Simulation summary

With r2SCAN, we obtain for YZrIr₄ (F4̄3m) an Y 4d PDOS per atom integrated over occupied states of 2.2, a band center ε_4d − EF of occupied Y states of -3.25 eV, a Zr 4d PDOS per atom integrated over occupied states of 2.9, a band center ε_4d − EF of occupied Zr states of -2.84 eV, an Ir 5d PDOS per atom integrated over occupied states of 7.9 and a band center ε_5d − EF of occupied Ir states of -3.42 eV.
Calculations on Pd₂AsSe (P2₁/c) with r2SCAN yield a Pd 4d PDOS per atom integrated over occupied states of 9.1, a band center ε_4d − EF of occupied Pd states of -3.44 eV, an As 4s PDOS per atom integrated over occupied states of 1.7, a band center ε_4s − EF of occupied As states of -11.49 eV, an As 4p PDOS per atom integrated over occupied states of 3.3 and a band center ε_4p − EF of occupied As states of -4.29 eV.
With r2SCAN+U+rVV10, we obtain for Ge₃VCl₉ (Cc) a Ge 4s PDOS per atom integrated over occupied states of 1.9, an occupied Ge 4s band center relative to the valence band maximum of -5.86 eV, a Ge 4p PDOS per atom integrated over occupied states of 1.6, a V 3d PDOS per atom integrated over occupied states of 3.4, an occupied V 3d band center relative to the valence band maximum of -2.11 eV and a Cl 3p PDOS per atom integrated over occupied states of 5.4.
Calculations on K₃Fe₅(PO₄)₆ (C2/c) with r2SCAN+U yield a K 3p PDOS per atom integrated over occupied states of 6.0, an occupied K 3p band center relative to the valence band maximum of -11.37 eV, a Fe 3d PDOS per atom integrated over occupied states of 5.6, an occupied Fe 3d band center relative to the valence band maximum of -5.91 eV, a P 3p PDOS per atom integrated over occupied states of 1.0 and an occupied P 3p band center relative to the valence band maximum of -5.24 eV.